Q: What does GGA-PBE give for L12 trinickel silicide (remark: doubtful)?
A: The average DOS within approximately ±0.2 eV of the Fermi level is 0.473 states/eV per atom.